r2SCAN meta-GGA predicts that a neutral O vacancy in Cs2Mo3O10 (space group C2/c) (O-rich) has an E_form of 3.6 eV.
r2SCAN meta-GGA predicts that a neutral vacancy on the calcium sublattice (V_Ca) in As2 Au2 Ca1 Cs1 (space group No. 164) (Ca-rich) has an E_form of 4.6 eV.
r2SCAN+U gives a neutral vacancy on the arsenic sublattice (v_As) in As2 O9 V3 (space group No. 100) (As-rich) an E_form of 2.2 eV.
r2SCAN+U gives a neutral vacancy on the oxygen sublattice (V_O) in Fe7 O28 Sr12 W1 (space group No. 99) (O-rich) an E_form of 0.6 eV.